First-principles data

Compound, Case, Theory, Remark, Shortest O–Zr bond [Å], Longest O–Zr bond [Å], O–W bond length to the adsorbate [Å]
"bare, unpassivated (1̄11) surface of the monoclinic polymorph of ZrO₂", "surface O atom (bonded to 2 Zr, and to W of the adsorbate; 0.2 Å above the adsorbate-free surface's top heavy atom) beside reacted WCl6 (split into Cl5W (on O and Zr) and Cl (on Zr)), coverage 0.75 × 10¹⁴ cm⁻²", r2SCAN+rVV10, other products may be lower, 2.31, 2.46, 1.78